Simulation summary

Task: estimate the sX-LDA result for TaGa2 (P4/mmm).
Answer: calculated band gap 0.00 eV

Task: estimate the HISS result for NbW3 (No. 71) (external pressure of 4 GPa).
Answer: cell volume per atom 15.9 Å^3/atom

Task: estimate the PET-OMAD-S (machine-learned potential) result for SrP (C2/m).
Answer: ΔEf -0.88 eV/atom

Q: What does r2SCAN+D3(BJ) give for ScSeF (C2/m) (remark: without LO-TO splitting)?
A: The highest optical phonon frequency at Γ is 391 cm-1.